Formula  Space group  Method  Average volume per atom [Å^3/atom]
CrPt$_{9}$In$_{2}$  P4/mmm  r²SCAN  15.7
La$_{8}$SnBi$_{3}$Te$_{4}$  R$\bar{3}$m  r2SCAN+rVV10  35.1
Mg$_{2}$Pd$_{3}$In$_{3}$  P6$_{3}$/mcm  r²SCAN  18.5
Ba$_{7}$Pd(BO$_{3}$)$_{6}$  R$\bar{3}$  r²SCAN  14.7
CsTaCl$_{2}$F$_{4}$  P4$_{2}$/mcm  r²SCAN  25.6
Sr$_{2}$CeBiO$_{6}$  P2$_{1}$/c  r²SCAN  15.8
TaV$_{2}$PtN  P4/mmm  r²SCAN  13.2
Cr$_{2}$Ru$_{5}$SiB$_{2}$  P4/mbm  r²SCAN  11.9
Ca$_{3}$Ni$_{7}$Cu$_{2}$  R$\bar{3}$m  r²SCAN  14.4
SmScGe  I4/mmm  r²SCAN  24.1
Y$_{3}$Sc$_{2}$Rh$_{3}$  Cmcm  r²SCAN  22.1
YRhGa$_{3}$Ge  I4mm  r²SCAN  18.4
Y$_{7}$Cu$_{3}$Te$_{12}$  P1  r2SCAN+rVV10  30.6
SrGeRuO6  P-31c  r²SCAN  13.3
RbLiScF5  C2/c  r²SCAN  15.8
Ti$_{2}$Mn$_{2}$Ir$_{2}$GaAl  C222  r²SCAN  14.4
AcCd$_{3}$P$_{3}$  P6$_{3}$/mmc  r2SCAN+rVV10  25.0
Na2U2O5F2  I4/mmm  r2SCAN+U  16.8
Tl$_{2}$AgYCl$_{6}$  P2$_{1}$/c  r2SCAN+rVV10  27.6
Th$_{2}$N$_{2}$Po  I4/mmm  r²SCAN  22.9
NpHS  P-6m2  r²SCAN  16.6
Ba$_{2}$HfS$_{4}$  I4/mmm  r2SCAN+rVV10  27.2
Ba$_{2}$Zn$_{5}$Si  Cmcm  r²SCAN  23.3
MgSnTeO$_{6}$  P$\bar{3}$1c  r²SCAN  11.7